TaAlB in Cmcm by r2SCAN => formation energy -0.55 eV per atom